Simulation summary

[r2SCAN+rVV10] Pd3Bi2S2 (space group C2/m): calculated density = 9.12 g/cm³, energy relative to competing phases = 12 meV/atom, atomization energy per atom = 3.88 eV atom⁻¹, density of states at the Fermi level = 0.29 per eV per atom
[r2SCAN] Ag2MgSiTeSe3 (space group Cm), (001) surface: surface energy = 0.27 J m⁻²
[r2SCAN+rVV10] ordered YTe0.5S0.5 (space group R3m): bulk modulus B0 = 82 GPa
[r2SCAN] Mn2Fe3Al4 (space group P-3m1): lowest Drude plasma frequency in any crystal direction = 5.26 eV, maximum plasma frequency over all directions = 5.29 eV, plasma frequency along the a axis = 5.26 eV, plasma frequency along the b axis = 5.26 eV, plasma frequency for light polarized along c = 5.29 eV, root mean square Fermi velocity = 5.01 10⁵ m/s
[HSE06] K4BeAs2 (space group R-3m): calculated electronic band gap = 1.51 eV
[r2SCAN+U with the gap of HSE06, with independent particles] crednerite CuMnO2: extinction coefficient k of the film at 248 nm = 1.04, n_film(248 nm) = 2.49
[a fit to the RPA's screening (on r2SCAN's bands)] α-AlF3 (space group R-3c): reciprocal screening length = 1.52 Å⁻¹
[r2SCAN+rVV10] CdSiN2 (space group Pna2_1), (210) slab (remark: may be polar): surface energy = 2.12 J m⁻²
[r2SCANh] CaAl2O4 (space group P2_1) (remark: without LO-TO splitting): highest phonon wavenumber at q = 0 (without LO–TO splitting) = 906 cm-1
[r2SCAN] orthorhombic KNbO3: net spin moment = 0.00 μ_B/atom
[r2SCAN] LaPdSn (space group P-62m): net spin moment = 0.00 μ_B/atom
[DD-RSH-CAM with spin-orbit coupling] Sr3Al3N5 (space group P-1): calculated DD-RSH-CAM direct–fundamental gap difference Eg,dir − Eg = 0.20 eV
[PBEsol+DMFT at 600 K with no U on the anions, paramagnetic, at long wavelengths] pyrochlore Mn2In2O7: DMFT refractive index n in the long-wavelength limit = 2.75
[HSE06] Sr4Zr3O10 (space group Fmm2): calculated Eg^dir = 5.19 eV
[r2SCAN] Rh2TaGa (space group I4/mmm), (213) slab: vacuum work function = 4.61 eV
[MPB, on r2SCAN with the gap of HSE06] Ti3GeO8 (space group C222): min. wavelength for anomalous dispersion (negative β2) in a waveguide = 652 nm
[optB86b-vdW] LaTe3 (space group Cmcm): formation enthalpy = -1.11 eV atom⁻¹
[r2SCAN] Ba3OsN3 (space group P6_3/m): formation enthalpy = -0.70 eV atom⁻¹
[HSE06] Zn3BeTe4 (space group I-42m): calculated electronic band gap = 2.73 eV
[Ziman's formula (on r2SCAN's electron-phonon coupling, with PBEsol's spin-orbit correction)] CaTaN2 (space group R-3m): phonon-limited TCR at 300 K = 0.387 % per K
[r2SCAN+rVV10] Sc5Sb4Se (space group R-3m): net spin moment = 0.00 μ_B/atom
[DD-r2SCANH with spin-orbit coupling] BaGe2O5 (space group Cmce): DD-r2SCANH minimum direct gap minus fundamental gap = 0.00 eV
[r2SCAN+rVV10] Pt7Cu5 (space group Pmm2): net spin moment = 0.00 μ_B/atom
[r2SCAN+U] ScMoO2 (space group C2/c): modulus of rigidity = 64 GPa, modulus of elasticity in tension = 167 GPa